Simulation summary

face-centered cubic Ar | HSE06+D3 (remark: doubtful: two programs disagree under rVV10) | harmonic mean of the directional hole effective masses 3.528 m_0
CdSbO2F (space group P2_1/m), uniaxially strained by -1% along [010] | r2SCAN+D3(BJ) | harmonic mean of the directional hole effective masses 0.841 m_0 | strain energy 0.484 meV per atom | axial stress under uniaxial loading (tensile positive) -1.059 GPa
C14H4Se12 (space group P2_1) | r2SCAN+D3(BJ) | harmonic mean of the directional hole effective masses 0.989 m_0
NaAl2S3I (space group Cm), fixed AgAl2S3I cell | DFT (PBEsol) (remark: doubtful) | harmonic mean of the directional hole effective masses 0.762 m_0